Formula & Space group & Case & Functional & Result \\
\hline
Mg₈Hg₈Zn₁₆SeS₃₁ & Cm & (010) surface & r²SCAN & specific surface energy 0.48 J m⁻² \\
NaAlTe2 & I4/mcm & - & HSE & magnetic moment 0.00 μ_B/atom \\